Calculated properties

With r²SCAN molecular dynamics, we obtain for the recoil ejection of In from the surface of pristine (110) facet of InP (one trajectory with 6.812 eV imparted along the outward normal to In lying 0.64 Å below the uppermost atom and held to the surface by 3 In-P bonds, 1.47 nm² surface cell at 0 K) an In rise (t = 16.02 fs) of 0.53 Å, an In rise (t = 33.39 fs) of 1.07 Å, an In rise (t = 49.52 fs) of 1.51 Å, an In rise (t = 71 fs) of 2.05 Å, an In rise (t = 93.94 fs) of 2.59 Å and an In rise (t = 114.25 fs) of 3.03 Å.

With r²SCAN molecular dynamics, we obtain for the recoil ejection of In from the surface of pristine (110) facet of In0.5Ga0.5As (In recoil of 6.46 eV, one trajectory, polar 25° from the outward normal, azimuth random among open directions, In 0.71 Å below the topmost atom with 3 bonds to surface As atoms, 1.46 nm² cell, 0 K) an In rise (t = 160.41 fs) of 3.55 Å, an In rise (t = 194.37 fs) of 4.07 Å, an In rise (t = 231.06 fs) of 4.55 Å and an In rise (t = 269.48 fs) of 5.02 Å.